compound & space group & theory & remark & formation energy [eV per atom] & experiment \\
\hline
Sn$_3$CGe$_2$ & P3m1, No. 156 & PET-OMat-S (machine-learned potential) & - & 0.48 & - \\
Y$_2$Sc$_4$AlN$_7$ & Imm2, No. 44 & PBE & - & -1.63 & - \\
Bi$_2$RuFeO$_6$ & R3, No. 146 & PBE & - & -1.05 & - \\
rutile hafnium(IV) oxide & P4$_2$/mnm, No. 136 & revPBE & doubtful: it includes the strain energy of another functional's geometry & -3.27 & HfO2 (monoclinic, P21/c): formation enthalpy = -1144.7 kJ/mol (298 K) \\
NaLiTi$_4$O$_8$ & F$\bar{4}$3m, No. 216 & PBE & - & -2.81 & - \\
Hf2VCN2 & P3m1 & PBE & - & -1.29 & - \\
ordered SnBr$_{0.5}$I$_{1.5}$ & P3m1, No. 156 & PBE+D3(BJ) & - & -0.86 & - \\
Mg$_2$AsH & P4/mmm, No. 123 & PW91 & - & -0.41 & - \\
ordered PtS$_{0.5}$Se$_{1.5}$ & P3m1, No. 156 & LDA & - & -0.45 & - \\
ordered Sc$_{0.75}$In$_{0.25}$N & R$\bar{3}$m, No. 166 & PBEsol & - & -1.51 & - \\
Hf$_3$Sn$_3$N$_8$ & R$\bar{3}$m, No. 166 & PBEsol & - & -0.85 & - \\
ZrHf2S4Se2 & P3m1 & PBE+D3(BJ) & - & -1.58 & - \\